Computed values

According to rev-vdW-DF2, a single C-for-Si substitution 3.3 Å under the mixed Ni–Si termination of NiSi(010) (shortest axis b, longest axis c) has a signed vertical distance of C above the clean slab's top atoms of -3.38 angstrom, a displacement Δr of C from its nominal lattice site of 0.19 angstrom, a shortest d(C–Ni) of 1.97 angstrom, a Bader charge on C of -0.69 e and a Δr_max (host atoms) of 0.48 angstrom.